Computed values

aluminium nitride (AlN), P_N, total magnetic moment 0 μB for q = +2 and 1 μB for q = +1, metastable configuration at q = +2 by r²SCAN (remark: one charge would lose its carrier to a band; one vibration describes it poorly; from an extrapolated curve; such values missed their lab check) → Huang Rhys factor (charge +2, from the geometry of charge +1) 12
SiH3-GeH3 + NH4⁺/F⁻ (aqueous Si–Ge cleavage, SiGe cluster model), associative mechanism, 3 additional explicit waters, preformed etchant complex at 1 mol/L by r²SCAN-D4/SMD//B3LYP-D4 (remark: this method missed its lab check; the change with temperature is unreliable; ωB97M-V's barriers for Ge and SiGe are far above those from measured etch rates) → log10 of the Eyring rate per bond in s⁻¹ (80 °C, 1 mol/L of preassociated etchant) 0.6
Ge4SeS3 (P-1), Bi on S's site, an ordered alloy, on the 2i site with 3 Ge neighbours at a mean 2.43 Å by r²SCAN+rVV10 with HSE06 band edges (remark: this method missed its lab check on levels) → zero phonon line (electron capture at charge 0) 1.09 eV, relaxation energy (electron capture at charge 0) 0.20 eV, mean phonon energy (electron capture at charge 0) 19 meV, lower bound on the Huang Rhys factor (electron capture at charge 0) 10.7, classical barrier to nonradiative capture (electron capture at charge 0) 0.97 eV, emission width at 300 K (electron capture at charge 0) 0.25 eV
cubic SrTiO3 (Pm-3m) with Ce on 6.25% of the Ti sites (1.0×10²¹ cm⁻³), periodic array of neutral dopants, at the undoped r2SCAN lattice, no spin-orbit coupling by HSE06 on r²SCAN geometries (remark: this method missed its lab check; forms that distort the whole host were lower) → calculated change in the band gap on doping (between the host-like band edges) 0.108 eV
ordered Ga0.75Al0.25P (P-43m, cubic), Co_Ga, chemically ordered alloy, growth conditions giving the lowest formation energy, Δμ(Co) = -0.53 eV, Δμ(Ga) = -0.54 eV with respect to elemental Co and Ga by r²SCAN with HSE06 band edges (remark: the defect may not keep this charge in a larger cell; not checked against measurements) → formation energy with Fermi level at valence band top (charge +2) 1.88 eV
cadmium(II) telluride (CdTe), Ru_i by DD-RSH-CAM (remark: a lower state may be missing; this method missed its lab check on levels) → emission width at 300 K (electron capture at charge +2) 0.27 eV
O diffusion along the Σ5 (210)[001] symmetric tilt grain boundary in fcc Ir by r²SCAN (remark: this method missed its lab check) → energy of the substitutional O above the most stable state of O there 0.25 eV, energy of the interstitial O above the most stable state of O there 0.00 eV
hydroxylated anatase TiO2(001) at a terminal OH coverage of 4.7 nm⁻², Ti atom (in I2Ti; bonded to 2 I, and to 2 O of the surface) of the adsorbed product of the step O-H* + O-TiI3* → (O)2TiI2* + HI (earlier: TiI4 binds at O-H and loses I as HI), at a coverage of 0.78/nm² by r²SCAN ΔSCF on r²SCAN+rVV10 geometries (remark: its lab check passed, but had no case like this; the real surface's full reconstruction is left out; its calibration, in a metal, may not carry over; the product may have lower forms; less sure for a transition metal in a compound) → core-level Ti 2p3/2 binding energy (from the vacuum level of the adsorbate-free surface, calibrated to one measured line) 462.53 eV